Simulation summary

r2SCAN+rVV10 run on a free-standing (110) film of 6 cation layers cut from tetragonal (P42/nmc) Hf0.5Zr0.5O2, indexed on a 3.6 × 3.6 × 5.2 Å cell, Hf and Zr in alternate planes, with 1 × (O replaced by 2 Cl) on each face per 26 Å² cell (remark: not checked against measurements; the film left that phase as it relaxed, and what it became depends on the search) finished: layer-resolved ECoN, cation layer 1 from the higher-E_vac surface = 5.3, layer-resolved ECoN, cation layer 2 from the higher-E_vac surface = 6.6, layer-resolved ECoN, cation layer 3 from the higher-E_vac surface = 6.6, layer-resolved ECoN, cation layer 4 from the higher-E_vac surface = 6.6, layer-resolved ECoN, cation layer 5 from the higher-E_vac surface = 6.5, layer-resolved ECoN, cation layer 6 from the higher-E_vac surface = 5.4
PBEsol on HSE06 geometries run on wurtzite ZnO [P63mc], Li on Zn's site next to S on O's site, charge 0, spin 1/2, about Cs symmetry, nucleus: Li with 3 O at 1.87 to 1.88 Å and 1 S at 2.43 Å, part of the defect, 2.43 Å from the atom with the most spin (remark: this charge is never the stable one) finished: ⁷Li isotropic hyperfine coupling constant = -1.75 MHz, ⁷Li dipolar hyperfine coupling T (A∥ = a_iso + 2T) = 0.88 MHz, ⁷Li quadrupolar coupling constant C_Q = -0.30 MHz, Voronoi spin population of the atom = 0.015 electrons